With DFT-r2SCAN, we obtain for Ba$_{3}$P$_{2}$S$_{8}$ in P$\bar{3}$m1 a shear modulus of elasticity of 19 GPa and a modulus of elasticity of 49 GPa.